Simulation summary

r2SCAN run on cubic Cs₂BiPaO₆ (Fm3̄m) finished: electron density-of-states effective mass = 0.94 m₀, effective density of states in the conduction band at room temperature = 2.3e+19 cm⁻³, energy separation between the two lowest conduction bands = 2.06 eV, hole effective mass = 2.5 m₀, mh* (DOS) = 12 m₀, effective density of states in the valence band at room temperature = 9.8e+20 cm⁻³
r2SCAN run on trigonal HoAlTeO₆ (P3̄1c) finished: electron density-of-states effective mass = 0.56 m₀, effective density of states in the conduction band at room temperature = 1.1e+19 cm⁻³, energy separation between the two lowest conduction bands = 0.59 eV, hole effective mass = 3.8 m₀, mh* (DOS) = 13 m₀, effective density of states in the valence band at room temperature = 1.2e+21 cm⁻³
r2SCAN run on rhombohedral ScAlCO (R3̄m) finished: electron density-of-states effective mass = 1.6 m₀, effective density of states in the conduction band at room temperature = 5e+19 cm⁻³, energy separation between the two lowest conduction bands = 0.47 eV, hole effective mass = 0.57 m₀, mh* (DOS) = 1.7 m₀, effective density of states in the valence band at room temperature = 5.6e+19 cm⁻³
r2SCAN+rVV10 run on Cd3In2Cl8 (C2/m) finished: electron density-of-states effective mass = 0.51 m₀, effective density of states in the conduction band at room temperature = 9.2e+18 cm⁻³, energy separation between the two lowest conduction bands = 0.29 eV, hole effective mass = 2.0 m₀, mh* (DOS) = 6.3 m₀, effective density of states in the valence band at room temperature = 4e+20 cm⁻³
r2SCAN+rVV10 run on HgCd2Se2S (Cmc21) finished: electron density-of-states effective mass = 0.076 m₀, effective density of states in the conduction band at room temperature = 5.2e+17 cm⁻³, energy separation between the two lowest conduction bands = 1.52 eV, hole effective mass = 1.0 m₀, mh* (DOS) = 1.3 m₀, effective density of states in the valence band at room temperature = 3.7e+19 cm⁻³
r2SCAN run on monoclinic K₃LiPu₂O₆ (C2/m) finished: electron density-of-states effective mass = 16 m₀, effective density of states in the conduction band at room temperature = 1.5e+21 cm⁻³, energy distance to the next-lowest conduction band with the same spin orientation = 0.06 eV, hole effective mass = 38 m₀, mh* (DOS) = 33 m₀, effective density of states in the valence band at room temperature = 4.7e+21 cm⁻³
r2SCAN+rVV10 run on monoclinic Cs₅RbCl₆ (C2/m) finished: electron density-of-states effective mass = 0.42 m₀, effective density of states in the conduction band at room temperature = 6.8e+18 cm⁻³, energy separation between the two lowest conduction bands = 1.09 eV, hole effective mass = 5.8 m₀, mh* (DOS) = 24 m₀, effective density of states in the valence band at room temperature = 3e+21 cm⁻³
r2SCAN+U run on KMgFe(PO4)2 (P21/c) finished: electron density-of-states effective mass = 33 m₀, effective density of states in the conduction band at room temperature = 4.7e+21 cm⁻³, energy distance to the next-lowest conduction band with the same spin orientation = 0.00 eV, hole effective mass = 15 m₀, mh* (DOS) = 14 m₀, effective density of states in the valence band at room temperature = 1.4e+21 cm⁻³
r2SCAN+rVV10 run on Cs4RbI5 (Immm) finished: electron density-of-states effective mass = 0.35 m₀, effective density of states in the conduction band at room temperature = 5.2e+18 cm⁻³, energy separation between the two lowest conduction bands = 0.41 eV, hole effective mass = 3.0 m₀, mh* (DOS) = 5.7 m₀, effective density of states in the valence band at room temperature = 3.4e+20 cm⁻³
r2SCAN+U run on trigonal PbCoPuO₆ (P3̄1c) finished: electron density-of-states effective mass = 27 m₀, effective density of states in the conduction band at room temperature = 3.5e+21 cm⁻³, energy distance to the next-lowest conduction band with the same spin orientation = 0.00 eV, hole effective mass = 2.6 m₀, mh* (DOS) = 7.3 m₀, effective density of states in the valence band at room temperature = 5e+20 cm⁻³
r2SCAN+U run on monoclinic KNi₃(PO₄)(P₂O₇) (P2₁/c) finished: electron density-of-states effective mass = 31 m₀, effective density of states in the conduction band at room temperature = 4.3e+21 cm⁻³, energy distance to the next-lowest conduction band with the same spin orientation = 0.00 eV, hole effective mass = 20 m₀, mh* (DOS) = 11 m₀, effective density of states in the valence band at room temperature = 9.3e+20 cm⁻³
r2SCAN+U run on trigonal LiZnVF₆ (P321) finished: electron density-of-states effective mass = 28 m₀, effective density of states in the conduction band at room temperature = 3.6e+21 cm⁻³, energy distance to the next-lowest conduction band with the same spin orientation = 0.00 eV, spin splitting between the conduction band edges = 1.26 eV, mh* (DOS) = 26 m₀, effective density of states in the valence band at room temperature = 3.4e+21 cm⁻³
r2SCAN+rVV10 run on cubic Cs₆O(AsO₄)Br (F4̄3m) finished: electron density-of-states effective mass = 0.40 m₀, effective density of states in the conduction band at room temperature = 6.3e+18 cm⁻³, energy separation between the two lowest conduction bands = 0.86 eV, hole effective mass = 9.9 m₀, mh* (DOS) = 25 m₀, effective density of states in the valence band at room temperature = 3.1e+21 cm⁻³
r2SCAN run on monoclinic SnP₄O₁₂ (C2/c) finished: electron density-of-states effective mass = 0.84 m₀, effective density of states in the conduction band at room temperature = 1.9e+19 cm⁻³, energy separation between the two lowest conduction bands = 0.59 eV, hole effective mass = 14 m₀, mh* (DOS) = 16 m₀, effective density of states in the valence band at room temperature = 1.6e+21 cm⁻³
r2SCAN+U+rVV10 run on Rb2MnI5 (I4mm) finished: electron density-of-states effective mass = 1.0 m₀, effective density of states in the conduction band at room temperature = 2.6e+19 cm⁻³, energy distance to the next-lowest conduction band with the same spin orientation = 3.18 eV, spin splitting between the conduction band edges = 2.77 eV, hole effective mass = 0.31 m₀, mh* (DOS) = 1.1 m₀
r2SCAN run on tetragonal Zn₃BeS₄ (I4̄2m) finished: electron density-of-states effective mass = 0.25 m₀, effective density of states in the conduction band at room temperature = 3e+18 cm⁻³, energy separation between the two lowest conduction bands = 0.23 eV, hole effective mass = 0.77 m₀, mh* (DOS) = 1.7 m₀, effective density of states in the valence band at room temperature = 5.6e+19 cm⁻³